crystal & symmetry & theory & result \\
\hline
LaCoSiP & P4/nmm, tetragonal & BLYP & DOS near EF (about ±0.4 eV) 0.548 states/eV per atom; spin polarization P close to the Fermi level 12.17 %; maximum site-projected spin moment 0.379 μB \\
AgAsSe & Pnma, orthorhombic & r2SCAN meta-GGA & crystallographic density Dx 5.663 g/cm3; mean nearest-neighbour distance 2.438 Å; length of lattice vector a 12.39 Å; lattice parameter b 4.006 Å; cell parameter along the c axis 6.186 Å; mean bond length at the As site for 4-fold coordination 2.519 Å \\